Calculated properties

Task: estimate the MACE-MPA-0 (machine-learned potential) result for CsRb3Ag2PAs [Pm].
Answer: atomic volume 33.9 Å³ per atom

Task: estimate the r²SCAN+D3(BJ) result for As2SSe2 [R-3m].
Answer: atomic volume 22.0 Å³ per atom

Q: What does PET-OMat-S (machine-learned potential) give for ordered Ba0.5Ca0.5Te [P4/mmm]?
A: The atomic volume is 39.3 Å³ per atom.

Task: estimate the PBEsol result for Fe5Co2Ni5 [C2/m].
Answer: atomic volume 10.8 Å³ per atom